At the hybrid DFT (HSE06) level, a Ge atom occupying a La lattice site (Ge_La) in A-type lanthana (spin state with total moment 1 μB for defect charge -2 and 0 μB for defect charge -3) (remark: one charge is never the lowest (negative U); it has rearranged away from the named sites) shows a (2−/3−) thermodynamic transition level above the valence band edge of 4.17 eV and a (2−/3−) thermodynamic transition level below the conduction band edge of 1.07 eV.
According to RPBE//rev-vdW-DF2, the reaction Cu(hfac)(vtms)* → Cu(vtms)* + hfac* on Al-terminated θ-CuAl2(001) precovered with 1.6 hfac per nm² (1.83 nm² cell, hfac: hexafluoroacetylacetonate, vtms: vinyltrimethylsilane, SiC5H12) (remark: the surface itself rearranges; the layer rearranges into a higher form than its reference, and a lower one may exist; the reactant is unbound in this method, so this means little) has an activation energy from the adsorbed reactant of 0.93 eV.
At the r2SCAN with HSE06 band edges level, Cd on Si's site in HfSiO4 [I41/amd] (remark: a further charge may be stable) shows a most positive stable charge state of 2 e and a lowest stable net charge of -4 e.
According to r2SCAN+rVV10//rev-vdW-DF2, N2H4 adsorbed on Ir(111) precovered with 1.9 hfac per nm² (1.61 nm² cell, hfac: hexafluoroacetylacetonate) (remark: the same calculation in rev-vdW-DF2 missed its lab check on clean surfaces; the clean surface's cell may differ in width) has a ΔE_ads relative to the clean surface (positive = weaker adsorption) of -0.80 eV.
According to optB86b-vdW on r2SCAN geometries, Ca diffusing by the vacancy mechanism in tantalum diboride (TaB₂) [P6/mmm, no. 191] (Ta-site substitutional–vacancy pair, vacancy also on the Ta site) (remark: not checked against measurements; activation energies built on it missed their lab check) has a migration energy in the (001) plane of 6.35 eV, an upper bound on the migration barrier for three-dimensional diffusion of 9.27 eV and an E_saddle,max (solute hops) − E_min (solute–vacancy pair) of 4.91 eV.
At the LAK on r2SCAN geometries level, an O atom (bonded to 2 Ga and 1 Zn; 3.99 Å from the defect) at interstitial H (charge -1; as a hydroxyl; nearest metals Ga at 2.3 Å, Ga at 2.5 Å, Ga at 2.5 Å, Ga at 2.6 Å and Ga at 2.7 Å) in amorphous In-Ga-Zn oxide (In:Ga:Zn = 1:4:1) (remark: such values missed their lab check; a learned potential made the glass; it may ionize in a larger cell; metals trap two of the electrons, and in HSE06 such forms are almost never as stable as charge +1) shows a ¹⁷O C_Q of 4.42 MHz.
According to ωB97M-V//ωB97X-D3(BJ), the gas-phase dissociation ScCp2(SH)⁻ → ScCp(SH) + Cp⁻ (remark: not checked against measurements) has a dissociation energy D_0 of 3.13 eV.
At the CCSD(T)//ωB97X-D3(BJ) level, the protonolysis reaction SiH₂FN(CH₃)₂(g) + HF(g) → SiHF₂N(CH₃)₂(g) + H₂(g) shows a ΔHr(T = 298 K) of -145.5 kJ mol⁻¹.